DFT results

## Pt-Cu-Au compound PtCu₄Au₅ (space group P4/mmm, #123)
r2SCAN meta-GGA results
mean net atomic charge of Pt from Bader analysis: -0.10 e
mean net atomic charge of Cu from Bader analysis: 0.37 e
mean net atomic charge of Au from Bader analysis: -0.28 e

## Rb₃VO₃S (space group R3c, #161)
r²SCAN+rVV10 shifted to the HSE06 gap results
refractive index perpendicular to the c axis at 589 nm: 1.81
refractive index nc at 589 nm: 1.89

## Sc-Mg-Zr compound ScMgZr₂ (space group P4/mmm, #123)
r2SCAN meta-GGA results
interband imaginary permittivity ε″ at 3 eV: 14
interband imaginary permittivity ε″ at 5 eV: 4.8

## Gd(IO₃)₃ (space group P2₁/c, #14)
r2SCAN meta-GGA results
energy above the ground-state hull: 0.0 meV/atom
cohesive energy (E_coh): 3.61 eV per atom
mass density: 5.68 g/cc
formation energy per atom including spin-orbit coupling: -1.025 eV per atom
lab value: density 5.7 g/cm³ (single crystal); Gd(IO3)3 (phase not stated): formation enthalpy -1368 kJ/mol (298.15 K)

## SmYb₄O(BO₃)₃ (space group Cm, #8)
r2SCAN meta-GGA results
5d-projected electron count per Sm site in the occupied bands: 1.2
Sm 5d-band center vs. VBM (occupied states): -6.98 eV
5d-projected electron count per Yb site in the occupied bands: 0.9
Yb 5d-band center vs. VBM (occupied states): -7.31 eV
4f-projected electron count per Yb site in the occupied bands: 13.8
Yb 4f-band center vs. VBM (occupied states): -0.16 eV

## C₁₀H₁₂O₄N₂ (space group P-1, #2)
r²SCAN+rVV10 results
nearest-neighbour H–N distance: 1.02 Å
nearest-neighbour C–H distance: 1.08 Å
nearest-neighbour C–O distance: 1.23 Å
distance between nearest carbon atoms: 1.39 Å

## Fr2YInI6 (space group Fm-3m)
r²SCAN+rVV10 results
density of states effective mass for electrons: 2.1 m_e
electron effective density of states (Nc) at 300 K: 7.8e+19 cm^-3
spacing of the two lowest CBs: 0.09 eV
hole effective mass mp*: 0.54 m_e
effective hole mass for density of states calculations: 1.3 m_e
300 K effective density of valence-band states NV: 3.6e+19 cm^-3

## ZnCrO(AsO4) (space group Pnma)
r²SCAN+U results
3d-projected electron count per Zn site in the occupied bands: 9.9
Zn 3d-band center vs. VBM (occupied states): -5.45 eV
3d-projected electron count per Cr site in the occupied bands: 4.0
Cr 3d-band center vs. VBM (occupied states): -2.59 eV
4s-projected electron count per As site in the occupied bands: 0.5
As 4s-band center vs. VBM (occupied states): -10.57 eV

## Ag₂GeTe₃ (space group Cmc2₁, #36)
r²SCAN+rVV10 results
EFG Vzz (Ag): 3.23 ×10²¹ V/m²
quadrupole asymmetry parameter for silver: 0.50
EFG Vzz (Ge): -6.22 ×10²¹ V/m²
quadrupole asymmetry parameter for germanium: 0.91
absolute value of the nuclear quadrupole coupling constant of germanium: 29.5 MHz
highest nuclear quadrupole resonance frequency of germanium: 4.57 MHz

## cobalt manganese oxide (CoMnO₄) (space group C2/c, #15)
r²SCAN+U results
energy above the ground-state hull: 152 meV/atom
mass density: 4.66 g/cc

## Y-Pt-Zn compound YPt₂Zn₂ (space group P2₁/m, #11)
r2SCAN meta-GGA results
plasma frequency ωp: 4.36 eV
vF,rms: 5.78 ×10⁵ m/s
interconnect figure of merit ρλ: 16.0 ×10⁻¹⁶ Ω m²
lowest plasma frequency ωp: 3.21 eV
largest principal plasma frequency: 5.28 eV
resistivity scaling figure of merit ρλ for the best axis: 11.6 ×10⁻¹⁶ Ω m²

## RbLaP2S6 (space group P21/c)
r²SCAN+rVV10 results
absolute value of the nuclear quadrupole coupling constant of lanthanum: 19.2 MHz
highest nuclear quadrupole resonance frequency of lanthanum: 3.89 MHz

## AgInSnTe4 (space group I-4)
r2SCAN meta-GGA results
bandgap (r2SCAN, SOC not included): 0.96 eV

## calcium nickel carbide (Ca₂NiC₄) (space group Ibam, #72)
r²SCAN+SOC results
valence-band spin splitting Δv: 0.00 meV
valence-band spin-splitting strength αv: 0.00 eV Å
conduction-electron spin splitting: 0.00 meV
coefficient α of the linear-in-k spin splitting in the conduction band: 0.00 eV Å

## potassium lithium cadmium sulfide (KLiCdS₂) (space group C2/m, #12)
r²SCAN+rVV10 results
volume per atom: 24.4 Å3/atom

## yttrium scandium gold nitride (YSc₂AuN) (space group P4/mmm, #123)
r2SCAN meta-GGA results
net magnetic moment μ: 0.19 Bohr magnetons per atom